Computed values

According to PET-OMat-S+D3(BJ) (machine-learned potential), In3Ga3S3TeSe2 (space group P31m) has a K_0 of 28 GPa.

According to GGA-PBEsol, MgIn2SiO6 (space group R-3) has an elastic constant C33 of 270.4 GPa, an elastic constant C44 of 79.45 GPa, a highest zone-center phonon frequency of the computed cell of 720.2 cm^-1, a ν_H of 0.248, a longitudinal sound velocity v_l (polycrystalline) of 6.725 km/s and a polycrystalline transverse sound velocity of 3.894 km/s.

According to MACE-MPA-0 (machine-learned potential), GaAlO3 (space group P21/m) has a ΔE_f of -2.54 eV/atom.

According to SevenNet-l3i5 (machine-learned potential), Cs2KZrOF5 (space group I4mm) has a ΔE_f of -3.14 eV/atom.

At the GGA-PBEsol level, ordered PtI1.25Br0.75 (space group P1) shows an average volume per atom of 30.5 Å³/atom.

At the optPBE-vdW level, delta-Pd2Al3 shows a density of states within about 0.2 eV of the Fermi energy of 0.244 states/eV per atom.

At the HISS+SOC level, SrPdZn4 (space group F-43m) shows an average volume per atom of 17.4 Å³/atom.

According to WC, ordered Hf0.5Zr0.5Si (space group Amm2) (fixed HfZrGa2 cell) has a density of states within about 0.2 eV of the Fermi energy of 0.296 states/eV per atom and a mean magnitude of the group velocity on the Fermi surface of 4.285 10⁵ m/s.